1. gaseous SnH3Ph, name: trihydrido(phenyl)tin: G0W0@ωB97X-D3(BJ)//ωB97X-D3(BJ) (remark: not checked against measurements) binding energy of the occupied level numbered 2 from the HOMO, degenerate sets counted once 10.5 eV, binding energy of the occupied level numbered 3 from the HOMO, degenerate sets counted once 11.7 eV, binding energy of the occupied level numbered 4 from the HOMO, degenerate sets counted once 12.3 eV, binding energy of the occupied level numbered 5 from the HOMO, degenerate sets counted once 12.7 eV, binding energy of the occupied level numbered 6 from the HOMO, degenerate sets counted once 13.5 eV, binding energy of the occupied level numbered 7 from the HOMO, degenerate sets counted once 14.5 eV
2. gaseous AlMe2(NHMe), name: dimethyl(methylamido)aluminium: G0W0@ωB97X-D3(BJ)//ωB97X-D3(BJ) (remark: not checked against measurements) binding energy of the occupied level numbered 2 from the HOMO, degenerate sets counted once 10.1 eV, binding energy of the occupied level numbered 3 from the HOMO, degenerate sets counted once 11.3 eV, binding energy of the occupied level numbered 4 from the HOMO, degenerate sets counted once 13.0 eV, binding energy of the occupied level numbered 5 from the HOMO, degenerate sets counted once 13.7 eV, binding energy of the occupied level numbered 6 from the HOMO, degenerate sets counted once 14.5 eV, binding energy of the occupied level numbered 7 from the HOMO, degenerate sets counted once 14.6 eV
3. gaseous GaH2(OH), name: dihydrido(hydroxo)gallium: G0W0@ωB97X-D3(BJ)//ωB97X-D3(BJ) (remark: not checked against measurements) binding energy of the occupied level numbered 2 from the HOMO, degenerate sets counted once 11.7 eV, binding energy of the occupied level numbered 3 from the HOMO, degenerate sets counted once 12.3 eV, binding energy of the occupied level numbered 4 from the HOMO, degenerate sets counted once 14.7 eV, binding energy of the occupied level numbered 5 from the HOMO, degenerate sets counted once 17.0 eV, binding energy of the occupied level numbered 6 from the HOMO, degenerate sets counted once 26.7 eV, binding energy of the occupied level numbered 7 from the HOMO, degenerate sets counted once 30.5 eV
4. gaseous ZnMe2(NMe3), name: dimethyl(trimethylamine)zinc: G0W0@ωB97X-D3(BJ)//ωB97X-D3(BJ) (remark: not checked against measurements) binding energy of the occupied level numbered 2 from the HOMO, degenerate sets counted once 9.1 eV, binding energy of the occupied level numbered 3 from the HOMO, degenerate sets counted once 11.2 eV, binding energy of the occupied level numbered 4 from the HOMO, degenerate sets counted once 12.5 eV, binding energy of the occupied level numbered 5 from the HOMO, degenerate sets counted once 12.6 eV, binding energy of the occupied level numbered 6 from the HOMO, degenerate sets counted once 12.8 eV, binding energy of the occupied level numbered 7 from the HOMO, degenerate sets counted once 12.9 eV
5. gaseous AlH2(NHMe), name: dihydrido(methylamido)aluminium: G0W0@ωB97X-D3(BJ)//ωB97X-D3(BJ) (remark: not checked against measurements) binding energy of the occupied level numbered 2 from the HOMO, degenerate sets counted once 11.3 eV, binding energy of the occupied level numbered 3 from the HOMO, degenerate sets counted once 12.2 eV, binding energy of the occupied level numbered 4 from the HOMO, degenerate sets counted once 13.7 eV, binding energy of the occupied level numbered 5 from the HOMO, degenerate sets counted once 15.0 eV, binding energy of the occupied level numbered 6 from the HOMO, degenerate sets counted once 15.0 eV, binding energy of the occupied level numbered 7 from the HOMO, degenerate sets counted once 16.5 eV
6. gaseous ZnMe(NC4H8), name: methyl(pyrrolidino)zinc: G0W0@ωB97X-D3(BJ)//ωB97X-D3(BJ) (remark: not checked against measurements) binding energy of the occupied level numbered 2 from the HOMO, degenerate sets counted once 10.2 eV, binding energy of the occupied level numbered 3 from the HOMO, degenerate sets counted once 11.4 eV, binding energy of the occupied level numbered 4 from the HOMO, degenerate sets counted once 11.5 eV, binding energy of the occupied level numbered 5 from the HOMO, degenerate sets counted once 11.9 eV, binding energy of the occupied level numbered 6 from the HOMO, degenerate sets counted once 12.1 eV, binding energy of the occupied level numbered 7 from the HOMO, degenerate sets counted once 12.7 eV
7. gaseous ZnMe(CH2SiMe3), name: methyl(trimethylsilylmethyl)zinc: G0W0@ωB97X-D3(BJ)//ωB97X-D3(BJ) (remark: not checked against measurements) binding energy of the occupied level numbered 2 from the HOMO, degenerate sets counted once 10.7 eV, binding energy of the occupied level numbered 3 from the HOMO, degenerate sets counted once 11.6 eV, binding energy of the occupied level numbered 4 from the HOMO, degenerate sets counted once 13.2 eV, binding energy of the occupied level numbered 5 from the HOMO, degenerate sets counted once 13.4 eV, binding energy of the occupied level numbered 6 from the HOMO, degenerate sets counted once 13.5 eV, binding energy of the occupied level numbered 7 from the HOMO, degenerate sets counted once 13.8 eV
8. gaseous SbCl5, name: antimony pentachloride: G0W0@ωB97X-D3(BJ)//ωB97X-D3(BJ) (remark: not checked against measurements) binding energy of the occupied level numbered 2 from the HOMO, degenerate sets counted once 12.2 eV, binding energy of the occupied level numbered 3 from the HOMO, degenerate sets counted once 12.4 eV, binding energy of the occupied level numbered 4 from the HOMO, degenerate sets counted once 12.7 eV, binding energy of the occupied level numbered 5 from the HOMO, degenerate sets counted once 13.0 eV, binding energy of the occupied level numbered 6 from the HOMO, degenerate sets counted once 13.5 eV, binding energy of the occupied level numbered 7 from the HOMO, degenerate sets counted once 15.4 eV